Crystal  Space group  System  Theory  Remark  Result
rhombohedral MgSeO3·6H2O  R3  -  r2SCAN+rVV10  -  calculated direct band gap 5.61 eV
trigonal KMgCrF6  P-31c  -  r2SCAN+U  -  ⟨V_Bader⟩(K) 20.3 Å3; ⟨V_Bader⟩(Mg) 4.5 Å3; ⟨V_Bader⟩(Cr) 7.5 Å3; ⟨V_Bader⟩(F) 15.9 Å3
orthorhombic TaV3W4  Pmmm  -  r²SCAN  metallic, and in good metals electrons carry most of the heat  Pugh's ductility index (B/G) 3.58; v_l 4.88 km/s; transverse sound velocity 2.20 km/s; average sound velocity 2.49 km/s; Debye temperature T_D 300 K; minimum lattice thermal conductivity κ_min 0.85 W/mK
tetragonal La4YCu5  P4/mmm  -  r²SCAN  -  Im ε_inter at ħω = 3 eV 8.8; Im ε_inter at ħω = 5 eV 8.0
ZrPt12In3  P4/mmm  -  r²SCAN  -  optical absorption per unit volume of a small spherical particle in water between 400 and 700 nm 11 μm²/μm³; optical absorption per unit volume of a small spherical particle in water between 700 and 1350 nm 3.4 μm²/μm³
Na2PdTeO6  P-31c  -  r²SCAN  -  formation energy -1.29 eV atom⁻¹
orthorhombic Sc2Rh5Ir  Pbam  -  r²SCAN  -  formation energy -0.65 eV atom⁻¹
trigonal HfFe2P2  P-3m1  -  r²SCAN  With all its spins parallel, the crystal lies 77 meV per spin above this order in r2SCAN, which is far more than in the model. So its spins don't follow the model, and none of these values can be relied on  mean Fe spin magnetic moment including the spin polarization it induces 1.94 μB
monoclinic C16H17NO4SZn  P21  -  r2SCAN+rVV10  -  energy separation ΔE to the next valence band 0.00 eV
tetragonal SrPd2SiAs  I4mm  -  r²SCAN  -  Sr-site V_zz -0.59 ×10²¹ V/m²; asymmetry parameter η of the Sr EFG tensor 0.00; Sr quadrupolar coupling magnitude 4.36 MHz; highest nuclear quadrupole resonance frequency of strontium 0.726 MHz; Si-site V_zz 2.39 ×10²¹ V/m²; asymmetry parameter η of the Si EFG tensor 0.00
monoclinic SrRuGa3  C2/m  ruthenium-99 Mössbauer spectra  r²SCAN  -  δ_IS (Ru, rel. to Ru metal) -0.43 mm/s; e²qQ for Ru 0.12 mm/s; Ru-site V_zz 1.56 ×10²¹ V/m²; asymmetry parameter η of the Ru EFG tensor 0.27
tetragonal Ti4MnPd  P4/mmm  -  r²SCAN  -  reflectivity at 450 nm 50 %; reflectivity at 550 nm 55 %; reflectivity at 633 nm 57 %; reflectivity at 650 nm 58 %